Simulation summary

crystal; space group; functional; fractional change in magnetic moment per fractional change in volume; bulk modulus B [GPa]
Sc8Co2In; Imm2; r2SCAN; 3.03; 68.6